DFT results

Q: What does HSE06 hybrid DFT give for FeMoO4Cl in P4/nmm, No. 129?
A: The optical dielectric constant is 3.89, the RI is 1.97, the optical birefringence is 0.061, the sub-gap reflectivity R is 0.107 and the electronic polarisability is 13.9 Å³ per formula unit.

Q: What does HSE06 + spin-orbit coupling give for n-type carriers in Sr2Zn2O2SeS in P3m1, No. 156?
A: The thermoelectric power at 900 K and a carrier density of 1e+18 cm⁻³ is -478 μV/K, the thermoelectric power at 900 K and a carrier density of 1e+19 cm⁻³ is -284 μV/K and the thermoelectric power at 900 K and a carrier density of 1e+20 cm⁻³ is -116 μV/K.

Q: What does r2SCAN meta-GGA give for cubic double perovskite Ba2MgWO6 (temperature: 300 K)?
A: The size of cubic forces relative to harmonic forces in per cent for classical thermal motion is 15, the Γ_4ph as a percentage of Γ_total for heat-carrying phonons is 6 and the percentage of κ_lat carried by phonon coherences is 4.

Q: What does r2SCAN meta-GGA give for LiRhS4 in P21/c, No. 14 (temperature: 600 K)?
A: The phonon frequency below which 50% of the heat is carried for a grain size of 100 nm is 100 cm-1 and the phonon frequency below which 90% of the heat is carried for a grain size of 100 nm is 192 cm-1.